formula & case & functional & remark & log10(equilibrium coverage) of the molecularly adsorbed species at 250 °C, as a fraction of sites and with reactions neglected \\
\hline
methylated amorphous SiO$_2$ with 2.8 × 10¹⁴ Si-CH$_3$/cm² and 1.4 × 10¹⁴ OH/cm² (SiOCH model) & tetrakis(ethylmethylamido)hafnium adsorbed, 1.45 nm² cell, gas at 10 Pa & transition-state theory on ωB97M-V//r2SCAN+rVV10 & not checked against measurements; one patch of a glass that a learned potential made; the slab may have a lower form & -6.4 \\